At the DFT-HSE06 level, Cu2Mn3V(PO4)6 (space group P1) shows a computed energy gap of 2.36 eV.

According to DFT-r2SCAN, LaGaSn (space group Cc) has a real part of the relative permittivity at 633 nm of 7.6 and an imaginary part of the dielectric constant at a wavelength of 633 nm of 21.

According to DFT-r2SCAN, Li4MgReO6 (space group C2) has a largest magnetic moment from the spin density integrated over an atomic sphere of 0.42 Bohr magnetons.

At the r²SCAN shifted to the HSE06 gap level, Tl2Ti4O9 (space group C2/m) shows a refractive index in the long-wavelength limit of 2.25, an electronic contribution to the dielectric constant of 5.06, a refractive index at 589 nm of 2.33, an optical anisotropy Δn in the long-wavelength limit of 0.101, a birefringence value (Δn) at λ = 589 nm of 0.109 and an Abbe's number of 20.

According to r²SCAN+U, BiMnIrO6 (space group P42nm) has an enthalpy of formation of -1.28 eV atom⁻¹.

According to DFT-r2SCAN, Pd5In2Ge (space group Pbam) has a free-carrier plasma energy without interband screening of 4.35 eV, a smallest principal Drude plasma energy ħω_p of 3.84 eV, a plasmonic FOM (−Re ε/Im ε) at 633 nm of 0.35, a solar absorptance of an opaque sample of 36 %, a visible light transmittance of a 10 nm film of 32 % and a hyperbolic window width of 0.00 eV.

At the DFT-r2SCAN level, SrZn2SnGe (space group I4mm) shows an electronic density of states N(E_F) with SO coupling of 0.21 per eV per atom.

According to DFT-r2SCAN, HfTaRu2 (space group Fm-3m) has a density of states at the Fermi level of 0.76 per eV per atom.

According to DFT-r2SCAN, SrScPt2Zn (space group I-4m2) has a V/N of 21.2 Å³ per atom.

At the DFT-r2SCAN level, DyRu2Zn20 (space group Fd-3m) shows a Fermi-level DOS projected onto Dy 5d orbitals (per eV per Dy atom) of 0.69, a Fermi-level DOS projected onto Ru 4d orbitals (per eV per Ru atom) of 0.61 and a Fermi-level DOS projected onto Zn 3d orbitals (per eV per Zn atom) of 0.008.

According to DFT-r2SCAN, CaMn2Si2 (space group I4/mmm) has a d_NN(Si–Si) of 2.42 Å, a nearest-neighbour Mn–Si distance of 2.48 Å and a nearest-neighbour Ca–Si distance of 3.14 Å.

According to DFT-r2SCAN, Nb3W13 (space group Amm2) has an absorptive part of the interband relative permittivity at 3 eV of 20 and an absorptive part of the interband relative permittivity at 5 eV of 22.